r²SCAN run on Ag2IrMg2 (I4/mmm) finished: B0 = 100 GPa
r²SCAN run on In21Pd10Pr4 (C2/m) finished: imaginary part of the interband dielectric function at 0.5 eV = 78, imaginary part of the interband dielectric function at 0.75 eV = 51, imaginary part of the interband dielectric function at 1 eV = 38, imaginary part of the interband dielectric function at 1.25 eV = 32, imaginary part of the interband dielectric function at 1.5 eV = 29, imaginary part of the interband dielectric function at 2 eV = 24
r²SCAN run on GdSbO4 (P21/c) finished: magnetization M = 0.00 μ_B/atom
r2SCAN shifted to the HSE06 gap run on Na2BaP2O7 (R32) finished: E_onset (direct absorption, α = 1/μm) = 6.45 eV, calculated onset energy in excess of the band gap Eg = 0.66 eV, E_onset (direct absorption, α = 10/μm) = 7.88 eV, direct absorption coefficient at 589 nm = 0.00 per μm, ideal PCE at 0.5 μm absorber thickness (direct transitions only) = 0.0 %
r²SCAN run on IrLiRb2F6 (Fm-3m) finished: ΔE_hull = 8 meV per atom, atomization energy per atom = 4.10 eV/atom, mass per unit volume = 5.74 g/cm^3, ΔEf with SOC = -2.568 eV/atom
r²SCAN run on AuAg5F8 (I-4) finished: in-plane (ab) electron effective mass = 5.6 m0, electron effective mass along [001] = 15 m0
r²SCAN run on Co2YGe4 (Pnma) finished: calculated electronic band gap = 0.00 eV
r²SCAN run on Ba3PbTa2O9 (P-3m1) finished: volume per atom = 15.8 Å3/atom
r²SCAN run on Zn5Fe (Cmmm) finished: elastic tensor component C11 = 162 GPa, elastic tensor component C12 = 79.7 GPa, elastic tensor component C13 = 81.5 GPa, elastic tensor component C22 = 171 GPa, elastic tensor component C23 = 83.1 GPa, elastic tensor component C33 = 162 GPa
r2SCAN+rVV10 run on C16H13BrN2O5Pd (P-1) finished: ΔE_hull = 300 meV per atom, atomization energy per atom = 5.05 eV/atom, mass per unit volume = 2.11 g/cm^3
r2SCAN shifted to the HSE06 gap run on HgMgCaF6 (P42nm) finished: RI (long-wavelength limit) = 1.50, electronic part of the relative permittivity (εel) = 2.26, index of refraction at 589 nm = 1.51, birefringence in the long-wavelength limit = 0.028, Δn(589 nm) = 0.029, Abbe number Vd = 59
r²SCAN run on Rh3La (P63/mmc) finished: average Bader charge of La = 1.47 e, average Bader charge of Rh = -0.49 e
r2SCAN+rVV10 shifted to the HSE06 gap run on MnSbSe2I (C2/m) finished: RI (long-wavelength limit) = 3.11, electronic part of the relative permittivity (εel) = 9.65, index of refraction at 589 nm = 3.71, birefringence in the long-wavelength limit = 0.384, Δn(589 nm) = 0.749, E_onset (direct absorption, α = 1/μm) = 2.15 eV
r²SCAN run on Pt6NiFe2 (Fmmm) finished: Fermi-level DOS including spin-orbit effects = 0.47 per eV per atom, spin-orbit-corrected cohesive energy E_coh = 5.23 eV/atom
r²SCAN run on Chevrel-phase Mo6ErSe8 finished: real part of the relative permittivity at 633 nm = 22, imaginary part of the dielectric function at 633 nm = 10
r²SCAN run on Sc6SbSe5 (C2/m) finished: 4p-projected electron count per Se site in the occupied bands = 4.8, mean energy of the filled selenium 4p states measured from the Fermi level = -5.23 eV